Computed values

Task: estimate the PBEsol result for Sc2AsSe (R-3m).
Answer: elastic constant C13 61.94 GPa, elastic constant C33 140.7 GPa, elastic constant C44 74.34 GPa, Poisson's ratio (Hill average) 0.238, longitudinal speed of sound in a polycrystal 5.691 km/s and transverse speed of sound in a polycrystal 3.337 km/s